DFT results

When CH$_2$CO on Ir(111) is calculated with RPBE//rev-vdW-DF2 (remark: the same calculation in rev-vdW-DF2 missed its lab check), the adsorption energy (negative if bound) is -0.87 eV and the formation energy (against CH4(g), H2O(g) and H2(g)) is 3.08 eV.
When an O atom (bonded to 3 In and 1 Zn; 3.16 Å from the defect) at an O vacancy holding two H (charge 0; as two H on metals; the missing O was bonded to 3 In and 1 Ga; nearest metals Ga at 1.9 Å, In at 2.3 Å, In at 2.4 Å, In at 2.8 Å and In at 3.6 Å) in reduced-density amorphous InGaZnO$_4$ (ρ = 5.53 g cm⁻³) is calculated with DFT (r2SCAN) (remark: such values missed their lab check; a learned potential made the glass; includes a lasting rearrangement of the glass), the quadrupole coupling C_Q of ¹⁷O is -1.80 MHz and the field-gradient asymmetry η is 0.09.
When the reaction CH2CH* + O* → C2H2* + OH* on W(110) is calculated with harmonic transition-state theory on r2SCAN+rVV10//rev-vdW-DF2 (remark: the same calculation in rev-vdW-DF2 missed its lab check on barriers; a lower path, on which other bonds change too, may exist), the log10 of the forward rate constant in s⁻¹ (200 °C, per site at unit coverages) is -1.7, the log10 of the forward rate constant in s⁻¹ (300 °C, per site at unit coverages) is 0.9, the log10 of the forward rate constant in s⁻¹ (400 °C, per site at unit coverages) is 2.7 and the log10 of the backward rate constant in s⁻¹ (300 °C, per site at unit coverages) is 0.1.
When the reaction Si-O + HCl → Si-Cl + H-O of one molecule with one Si-O bond in carbon-doped oxide (SiCOH) with one CH3 for every three Si (amorphous Si$_{30}$C$_{10}$O$_{55}$H$_{30}$ model) (mean over 3 typical bonds) is calculated with r2SCAN+rVV10 (remark: barely checked against measurements; the glass is a bond-switching model; probably about 0.2 eV too low, to judge by coupled cluster on molecules; at some sites a higher saddle may lie on the way), the transition-state energy (relative to the free gas and the empty glass) is 1.46 eV and the activation barrier (from the molecule's lowest state beside the bond) is 1.55 eV.
When a parallel bilayer of MoSi2N4 sliding from AbBcBbA BcCaCcB to AbBcBbA CaAbAaC stacking (sites lettered from the bottom, anions in capitals) is calculated with DFT (LDA) (remark: not checked against measurements), the energy of a shear domain wall (Frenkel-Kontorova model) is 1.423 eV/nm, the energy of a tensile domain wall (Frenkel-Kontorova model) is 2.407 eV/nm and the width of a tensile domain wall (Frenkel-Kontorova model) is 13.34 nm.
When atomic H adsorbed on hydroxylated monoclinic ZrO2(-111), with 2.3 terminal OH, 2.3 bridging OH and 2.3 H2O per nm² (coverage 0.75 per nm²) is calculated with r2SCAN+rVV10, the deformation energy of the surface is 1.11 eV, the interaction energy of the deformed adsorbate and surface is -1.99 eV, the nonlocal dispersion term of the adsorption energy is -0.05 eV, the zero-point energy change on adsorption is 0.30 eV and the highest harmonic wavenumber of the adsorbate is 3575 cm-1.
We ran CCSD(T)//ωB97X-D3(BJ) on the gas-phase EI fragmentation pathway SiHBrI$_2$ + e⁻ → SiHI$_2$ + Br⁺ + 2e⁻ (remark: not checked against measurements) and found that its thermochemical threshold energy at 0 K is 15.38 eV.
When a vacant Hf site in ferroelectric orthorhombic HfO$_2$ (charge -3, spin 1/2, about C1 symmetry, nucleus: O with 2 Hf at 2.11 to 2.12 Å and 1 O at 2.20 Å, with the most spin) is calculated with hybrid DFT (HSE06) (remark: this charge is never the stable one; the electron may be partly the host's own), the net p spin on the atom (in its PAW sphere) is 0.662 electrons.
We ran r2SCAN with a full core hole on an O atom (neighbours In at 2.02 Å (which has 5 O), In at 2.03 Å (6 O), In at 2.06 Å (5 O)) in In$_2$O$_3$ with an amorphous structure (defect-free, quenched sample 2, 1 eV broadening, energy scale calibrated to ZnO's measured peak) (remark: such values missed their lab check; a learned potential made the glass) and found that its onset of the O K-edge absorption (where the cross-section reaches 0.25 Mb) is 531.46 eV, its centroid of the O K-edge absorption (over 528 to 548 eV) is 538.60 eV, its peak energy of the O K-edge absorption (1st of 3 peaks) is 533.0 eV, its peak energy of the O K-edge absorption (2nd of 3 peaks) is 539.7 eV and its peak energy of the O K-edge absorption (3rd of 3 peaks) is 545.4 eV.
We ran r2SCAN-D4//ωB97X-D3(BJ) on gaseous Ni(NH2)2 (name: diamidonickel) (remark: not checked against measurements; a ground state's spin is unsure) and found that its adiabatic ionization energy is 8.07 eV.
We ran LAK on r2SCAN geometries on 3C-SiC (space group F-43m) with 1.56% of the Si atoms replaced by P (7.6×10²⁰ cm⁻³) (periodic array of neutral dopants, at the undoped r2SCAN lattice, no spin-orbit coupling) (remark: not checked against measurements) and found that its shift of the valence band edge on doping (aligned at the host's cores) is -0.021 eV, its spectral weight kept by the valence band edge is 98 %, its share of the valence band edge on P is 0.3 %, its shift of the conduction band edge on doping (aligned at the host's cores) is -0.055 eV, its spectral weight kept by the conduction band edge is 99 % and its share of the conduction band edge on P is 2.7 %.
When a single gas-phase pair of neutral Li and Pb atoms (lowest electronic state found) is calculated with scalar-relativistic r2SCAN, the energy of the next electron configuration found above the lowest (0.125 Å apart) is 0.99 eV, the energy of the next electron configuration found above the lowest (0.8 Å apart) is 0.85 eV, the energy of the next electron configuration found above the lowest (0.9 Å apart) is 0.45 eV, the energy of the next electron configuration found above the lowest (1 Å apart) is 0.38 eV, the energy of the next electron configuration found above the lowest (1.1 Å apart) is 0.37 eV and the energy of the next electron configuration found above the lowest (1.2 Å apart) is 0.32 eV.
When a surface Ti atom (bonded to 5 N, and to C of the adsorbate; level with the adsorbate-free surface's top heavy atom) beside reacted hexafluorobutadiene (split into C4F5 (on Ti) and F (on Ti)) on bare, unpassivated (100) TiN (coverage 0.86 per nm²) is calculated with r2SCAN ΔSCF on r2SCAN+rVV10 geometries (remark: its lab check passed, but had no case like this; other products may be lower), the core-level Ti 2p3/2 binding-energy shift (relative to the substrate's own line) is 0.22 eV, the initial-state part of the Ti 2p3/2 shift (relative to the substrate's own line) is 0.20 eV and the final-state (screening) part of the Ti 2p3/2 shift (relative to the substrate's own line) is 0.02 eV.
We ran r2SCAN on r2SCAN+rVV10 geometries on a free-standing (112)-oriented anatase TiO$_2$ film (I41/amd, 2 cation layers thick) (bare) (remark: not checked against measurements; these methods wrongly put other TiO2 phases below rutile) and found that its energy of the crystal that it was cut from relative to the bulk rutile (P42/mnm) phase is -42.5 meV per cation.
When an O atom (bonded to 4 In; 3.91 Å from the defect) at an O vacancy holding two H (charge 0; as two H on metals; the missing O was bonded to 3 In and 1 Ga; nearest metals Ga at 1.9 Å, In at 2.3 Å, In at 2.3 Å, In at 2.4 Å and In at 3.5 Å) in amorphous In-Ga-Zn-O (In:Ga:Zn = 5:1:3) is calculated with LAK on r2SCAN geometries (remark: such values missed their lab check; a learned potential made the glass), the quadrupole coupling C_Q of ¹⁷O is 2.39 MHz.
When [Co(NO$_3$)(H$_2$O)$_5$]⁺(aq) (octahedral, quartet, ligand bound by 1 O; ligand, in any protonation state: nitrate) is calculated with B3LYP-D4/C-PCM with no outer waters, the highest harmonic wavenumber is 3827 cm-1.